Simulation summary

GGA-PBEsol predicts that monoclinic NiCu₂Al (P2/m, #10) (under biaxial strain of +3.6% in the (010) plane) has a density of states within about 0.2 eV of the Fermi energy of 0.434 states/eV per atom, an avg. Fermi velocity vF of 5.468 10⁵ m/s, a ΔE vs. the undeformed cell of 20.53 meV atom⁻¹ and an average in-plane stress (tensile positive) of 7.961 GPa.
LDA predicts that hexagonal NbReS₄ (P-6m2, #187) has a density of states within about 0.2 eV of the Fermi energy of 0.754 states/eV per atom and a maximum spin magnetic moment on a single atom of 0.001 μ_B.
optB88-vdW gives tetragonal LaRhSn₃ (I4mm, #107) a density of states within about 0.2 eV of the Fermi energy of 0.383 states/eV per atom.
PBEsol+U predicts that tetragonal ScPb₂VO₆ (P4/mmm, #123) (remark: doubtful) has a density of states within about 0.2 eV of the Fermi energy of 0.028 states/eV per atom.